Calculated properties

compound, symmetry, theory, result
RhPdAuSn, "Pmmm, orthorhombic", r²SCAN, "electrons per atom (filled shells, Sn 5s) 1.4; band centre from the Fermi level (filled shells, Sn 5s) -7.84 eV; electrons per atom (filled shells, Sn 5p) 2.5; band centre from the Fermi level (filled shells, Sn 5p) -4.48 eV"
C24H16Cd2N18, "P-1, triclinic", r2SCAN+rVV10 shifted to the HSE06 gap, refractive index at 589 nm (at 45° from b) 1.68; refractive index at 589 nm (at 33° from a) 2.19; refractive index at 589 nm (at 32° from c) 2.24